hybrid DFT (HSE06) run on layered double perovskite Cs₄CdSb₂Cl₁₂ finished: computed band gap Eg = 3.2 eV
r2SCANh run on ordered Hg₀.₅Cd₀.₅O [C2/m] finished: computed minimum direct energy gap = 1.80 eV, computed E_gap with SO coupling = 1.82 eV, density = 8.95 g/cc, energy relative to competing phases = -17 meV/atom